DFT results

- CdAgAcSb2(01-11) slab (P3m1, #156): r²SCAN+rVV10 (remark: may be polar) surface energy γ 0.5 J m-2
- HfScY2La3BaO12(100) slab (P2_1, #4): r²SCAN surface energy γ 1.2 J m-2
- Hf4VC3As2 (P-3m1), (10-12) surface: GGA-PBEsol surface energy γ 1.8 J m-2
- Mn12Ti12N5(111) slab (F-43m, #216): r²SCAN surface energy γ 2.0 J m-2
- Cu2Pd2Mn4N(101) slab (I4/mmm, #139): r²SCAN surface energy γ 1.6 J m-2
- Ag2TlAsS4(301) slab (I-42m, #121): r²SCAN surface energy γ 0.2 J m-2
- Fe3MnV4(111) slab (Im-3m, #229): r²SCAN surface energy γ 2.6 J m-2
- W5Si3-type V5Si3(101) slab: r²SCAN surface energy γ 2.5 J m-2
- SnInZnSb3(0001) slab (P3m1, #156): r²SCAN surface energy γ 0.4 J m-2
- GaSc2Sr2BaLiAs2O5(131) slab (Cmme, #67): r²SCAN surface energy γ 0.9 J m-2
- Th9La3Sb13Te3(10-14) slab (R3, #146): r²SCAN+rVV10 surface energy γ 1.1 J m-2
- VAsO5(011) slab (P1, #1): r²SCAN surface energy γ 0.4 J m-2
- Hf3Te (C2/m), (001) surface: r²SCAN surface energy γ 0.1 J m-2
- Fe9Mn6CrTi6Zr2(21-31) slab (R-3m, #166): r²SCAN surface energy γ 2.5 J m-2
- Hf9Ta10O16H13 (I-4m2), (105) surface: r²SCAN+rVV10 surface energy γ 2.1 J m-2
- FeMnO3(0001) slab (R3, #146): r²SCAN (remark: may be polar) surface energy γ 1.1 J m-2